DFT results

A (110)-oriented surface of AuCa5Zn4 (P4/mmm) (10.2 Å thick film) was studied in DFT-PBEsol, where its density of states within about 0.2 eV of the Fermi level equals 0.843 states/eV per atom.

Within BEEF-vdW, Ge incorporated on the Si sublattice (Ge_{Si}) (9-fold site) in LaPd6Si4 (P-6m2) (sublattice concentration 1/12) is found to have a density of states within about 0.4 eV of the Fermi level of 0.458 states/eV per atom.

A neutral O vacancy (site 4 of 4) in K2Cr2O7 (C2/c) (44-atom cell, from the pure elements) was studied in r2SCAN+rVV10 (remark: doubtful: it includes the strain energy of another functional's geometry), where its formation energy equals 3.20 eV.

The (11-20) surface of BaCaAs2 (P-6m2) (11.8 Å film) was studied in PET-OMAD-S (machine-learned potential), where its surface energy equals 0.70 J/m2.

Fe3Ni (Pm-3n) was studied in DFT-PBEsol, where its density of states within about 0.4 eV of the Fermi level equals 1.071 states/eV per atom, its spin polarisation near the Fermi level equals -39.18 % and its largest spin moment on one atom equals 2.489 μB.

In experiments on undoped MgGeP2 (sphalerite, F-43m), the band gap is 2.0 eV. Ag incorporated on the Mg sublattice (Ag_{Mg}) in chalcopyrite magnesium germanium diphosphide (sublattice concentration 1/10) was studied in DD-r2SCANH, where its computed widest gap near the Fermi level equals 1.303 eV, its net spin moment of the cell equals 1 μB and its largest spin moment on one atom equals 0.119 μB.

As substituting for Si in La3FeAl3Si2 (P31m) (1 in 6) was studied in DFT-PBEsol, where its substitution energy equals -1.14 eV.

The (110) surface of Rh8Ni (I4/mmm) (11.3 Å film) was studied in hybrid DFT (HSE06) (remark: doubtful: it includes the strain energy of another functional's geometry), where its surface energy equals 2.55 J/m2.